{"compound": "Ru15CuY16O48", "space_group": "P-1", "method": "DFT (r2SCAN)", "density [g/cm³]": 6.85, "energy above competing phases [meV/atom]": 77, "cohesive energy [eV/atom]": 6.20, "states at Fermi level [per eV per atom]": 0.22}
{"compound": "SrPd2Pt3", "space_group": "P6/mmm", "system": "(21-30) surface", "method": "DFT (r2SCAN)", "work function [eV]": 3.93}
{"compound": "TlY3N2", "space_group": "P63/mmc", "method": "DFT (r2SCAN)", "formation energy [eV/atom]": -1.45}
{"compound": "ZnNiLa (21-30) surface", "space_group": "P-62m", "system": "spin-restricted", "method": "DFT (r2SCAN)", "surface energy [J/m2]": 1.09}
{"compound": "CuSr2F6", "space_group": "Cmce", "method": "r2SCAN+rVV10", "remark": "the magnetic order is undecided", "magnetic moment [μB/atom]": 0.11}
{"compound": "TiHf4N4 (001) surface", "space_group": "I4/m", "method": "DFT (r2SCAN)", "surface energy [J/m2]": 1.64}
{"compound": "Zn8Ge4Si4AsP15", "space_group": "P1", "method": "r2SCANh", "formation energy [eV/atom]": -0.35}
{"compound": "Ag2Cs3F6", "space_group": "C2/c", "method": "HSE06+D3", "theoretical least direct gap [eV]": 2.56, "theoretical band gap with spin-orbit coupling [eV]": 2.51, "density [g/cm³]": 5.30, "energy above competing phases [meV/atom]": 11}
{"compound": "GaNb3 (130) surface", "space_group": "P42/n", "method": "DFT-PBEsol", "remark": "perhaps lowered by a distortion", "surface energy [J/m2]": 2.24}
{"compound": "Ti3Cu2", "space_group": "I4/mmm", "method": "r2SCAN+rVV10", "volume [Å³/atom]": 14.6}
{"compound": "Nb5TiC4", "space_group": "C2/m", "method": "DFT (r2SCAN)", "density [g/cm³]": 7.29, "energy above competing phases [meV/atom]": -5, "cohesive energy [eV/atom]": 7.43, "states at Fermi level [per eV per atom]": 0.29}
{"compound": "Dy4AsTe3 (201) surface", "space_group": "Cmmm", "method": "DFT (r2SCAN)", "adsorption energy of whole H2O in r2SCAN [eV]": -0.83}
{"compound": "CuAg2GeSe4 (001) surface", "space_group": "I-42m", "method": "r2SCAN+rVV10", "work function [eV]": 5.18}
{"compound": "La8Ir24Al15Si", "space_group": "Cmm2", "method": "DFT (r2SCAN)", "volume [Å³/atom]": 17.5}
{"compound": "Ti3SnO8", "space_group": "P2", "method": "derived from HSE06, and from the study of self-trapping (r2SCAN, with the carrier's self-interaction removed), with any spin-orbit correction", "theoretical band gap, with any spin-orbit shift, less the depth of the self-trapped hole's level [eV]": 2.29}
{"compound": "brown phase CuNd2BaO5", "method": "hybrid DFT (HSE06)", "remark": "4f levels left out", "theoretical band gap [eV]": 3.60}